crystal  space group  theory  volume per atom [A^3/atom]
CaSn₂S₃  I4/mmm, #139  PBEsol  23.4